DFT results

[HSE] tetragonal YPdBC (P4/nmm): theoretical electronic band gap = 0.0 eV